amorphous form of InGaZnO4, mean spectrum of 8 random O atoms, defect-free, quenched sample 1, 1 eV broadening, energy scale calibrated to ZnO's measured peak by LAK with a full core hole on r²SCAN geometries (remark: such values missed their lab check; a learned potential made the glass) → O K-edge onset energy (σ = 0.25 Mb) 531.98 eV, O K-edge XAS centroid (528–548 eV) 538.48 eV, energy position E_max of the only O K-edge XAS maximum 533.8 eV
non-crystalline In–Ga–Zn oxide with [In]:[Ga]:[Zn] = 1:3:6, O atom (neighbours Zn at 1.94 Å (which has 4 O), Zn at 1.95 Å (5 O), Zn at 1.97 Å (4 O), In at 2.08 Å (6 O)), defect-free, quenched sample 2, 1 eV broadening, energy scale calibrated to ZnO's measured peak by r²SCAN with a full core hole (remark: such values missed their lab check; a learned potential made the glass) → O K-edge onset energy (σ = 0.25 Mb) 532.39 eV, O K-edge XAS centroid (528–548 eV) 538.70 eV, location of the 1st of 2 maxima in the O K-edge absorption cross-section 535.8 eV, energy position of oxygen K-edge XANES peak 2 of 2 539.1 eV
non-crystalline In–Ga–Zn oxide with [In]:[Ga]:[Zn] = 10:1:1, O atom (neighbours In at 2.11 Å (which has 5 O), In at 2.19 Å (6 O), In at 2.24 Å (5 O), In at 2.33 Å (6 O)), defect-free, quenched sample 1, 1 eV broadening, energy scale calibrated to ZnO's measured peak by LAK with a full core hole on r²SCAN geometries (remark: such values missed their lab check; a learned potential made the glass) → O K-edge onset energy (σ = 0.25 Mb) 531.36 eV, O K-edge XAS centroid (528–548 eV) 538.13 eV, location of the 1st of 2 maxima in the O K-edge absorption cross-section 533.7 eV, energy position of oxygen K-edge XANES peak 2 of 2 538.2 eV
amorphous In-Ga-O with In:Ga = 1:1, O atom (neighbours Ga at 1.82 Å (which has 4 O), In at 2.03 Å (6 O), In at 2.16 Å (6 O)), defect-free, quenched sample 4, 1 eV broadening, energy scale calibrated to ZnO's measured peak by r²SCAN with a full core hole (remark: such values missed their lab check; a learned potential made the glass) → O K-edge onset energy (σ = 0.25 Mb) 532.00 eV, O K-edge XAS centroid (528–548 eV) 538.53 eV, location of the 1st of 4 maxima in the O K-edge absorption cross-section 533.7 eV, energy position of oxygen K-edge XANES peak 2 of 4 537.2 eV, O K-edge XAS peak energy E_peak (3rd of 4) 541.4 eV, O K-edge XANES peak energy (peak 4 of 4) 546.6 eV
non-crystalline In–Ga–Zn oxide with [In]:[Ga]:[Zn] = 1:3:2, O atom (neighbours Ga at 1.85 Å (which has 5 O), Zn at 1.92 Å (4 O), Zn at 1.94 Å (4 O)), defect-free, quenched sample 3, 1 eV broadening, energy scale calibrated to ZnO's measured peak by r²SCAN with a full core hole (remark: such values missed their lab check; a learned potential made the glass) → O K-edge onset energy (σ = 0.25 Mb) 532.24 eV, O K-edge XAS centroid (528–548 eV) 538.73 eV, location of the 1st of 3 maxima in the O K-edge absorption cross-section 534.7 eV, energy position of oxygen K-edge XANES peak 2 of 3 540.2 eV, O K-edge XAS peak energy E_peak (3rd of 3) 543.5 eV